First-principles data

Calculations on F on O's site next to interstitial H in MgO (space group Fm-3m) with r2SCAN meta-GGA yield a binding energy (positive if they attract) (F_O(+1) + H_i(+1) → F_O–H_i(+2)) of -0.39 eV and a binding energy (positive if they attract) (F_O(+1) + H_i(-1) → F_O–H_i(0)) of 1.92 eV.

With r²SCAN+rVV10 with HSE06 band edges, we obtain for calcium on the yttrium site (Ca_Y) in rhombohedral Te₃Y₂ (space group R-3m, No. 166) a transition level above valence band (0/-1) of 0.05 eV and a transition level below conduction band (0/-1) of 1.46 eV.

With r²SCAN+rVV10 with HSE06 band edges, we obtain for the tellurium self-interstitial (Teᵢ) in monoclinic CdTe₃Zn₂ (space group Cc, No. 9) a unpaired electrons (charge +1) of 1, a unpaired electrons (charge 0) of 0.00 and a unpaired electrons (charge -2) of 0.00.

Calculations on monoclinic MnPdSb₄(110) (space group P2/m, No. 10) (terminated by 2 Sb, with MnPd beneath) with r2SCAN meta-GGA yield a surface energy of 0.58 J/m².

Calculations on iron on the germanium site (Fe_Ge) in monoclinic Br₇Cs₂Ge₂Rb (space group C2/m, No. 12) with r²SCAN+rVV10 with HSE06 band edges yield a unpaired electrons (charge 0) of 4.

With r2SCAN meta-GGA, we obtain for a vacancy of Zn next to interstitial H in zinc-blende ZnSe (space group F-43m) (remark: the host may rearrange around v_Zn–H_i(+1)) a transition level above valence band (+1/-1) of -0.14 eV.

With r2SCAN meta-GGA, we obtain for B2 CuPd(100) (Pd-terminated, with Cu beneath) a work function of 4.66 eV.

With HSE06 hybrid DFT, we obtain for orthorhombic B₂BaGa₂O₇(111) (space group Cmcm, No. 63) (terminated by half a plane of O, with GaB, O, O, half a plane of O and BO beneath, from the bulk band edges) an ionization energy of 8.60 eV.

Calculations on a zinc vacancy (V_Zn) in tetragonal AgInS₄Zn₂ (space group I-42m, No. 121) with r²SCAN with HSE06 band edges (remark: further charges may be stable) yield a unpaired electrons (charge +2) of 0.00, a unpaired electrons (charge 0) of 0.00, a unpaired electrons (charge -1) of 1 and a unpaired electrons (charge -2) of 0.00.

Calculations on barium on the tin site (Ba_Sn) in cassiterite (O₂Sn) with HSE06 hybrid DFT yield a transition level above valence band (+2/+1) of 0.74 eV, a transition level below conduction band (+2/+1) of 2.10 eV, a transition level above valence band (+1/0) of 0.76 eV, a transition level below conduction band (+1/0) of 2.08 eV, a transition level above valence band (0/-1) of 0.79 eV and a transition level below conduction band (0/-1) of 2.05 eV.

With r2SCAN meta-GGA, we obtain for a random alloy of Pt0.75Pd0.25Ge (space group Pnma) a volume of 16.4 Å³ per atom.

Calculations on monoclinic Nb₇S₁₂(001) (space group C2/m, No. 12) (terminated by 3 S, with 3 Nb beneath) with r²SCAN+rVV10 yield a moment within spheres of topmost atoms (Nb) of 0.02 μB.

Calculations on the gallium–hydrogen complex (Ga_Si–Hᵢ) in alpha-quartz O₂Si (space group P3₂21, No. 154) with HSE06 hybrid DFT yield a binding energy (positive if they attract) (Fermi level at the valence band's top) of 0.57 eV, a binding energy (positive if they attract) (Fermi level at mid-gap) of 1.89 eV, a binding energy (positive if they attract) (Fermi level at the conduction band's bottom) of -0.94 eV and a binding energy (positive if they attract) (between neutral defects) of 6.08 eV.

With r2SCAN meta-GGA, we obtain for trigonal AuLa₂Pd₃Sn₂(0001) (space group P3m1, No. 156) (Au-terminated, with La beneath) a work function of 4.11 eV.

With r²SCAN with HSE06 band edges, we obtain for a zinc vacancy (V_Zn) in tetragonal ordered ZnGe₀.₅Si₀.₅P₂ (space group I-4, No. 82) (2c position, (x, y, z) = (0, 0.5, 0.25), growth chemical potentials minimizing the defect's E_form) (remark: further charges may be stable) a formation energy with Fermi level at valence band top (charge +2) of 1.83 eV, a formation energy with Fermi level at valence band top (charge +1) of 2.35 eV, a formation energy with Fermi level at valence band top (charge 0) of 3.35 eV and a formation energy with Fermi level at valence band top (charge -2) of 3.58 eV.

Calculations on NaCl·2H2O (space group P21/c) with r²SCAN+rVV10 yield an exfoliation energy of 31.4 meV/Å², an exfoliation energy of 63 meV/atom, an exfoliation energy without relaxing the layer of 42.7 meV/Å², a layer ionisation energy of 6.34 eV and a layer electron affinity of 1.16 eV.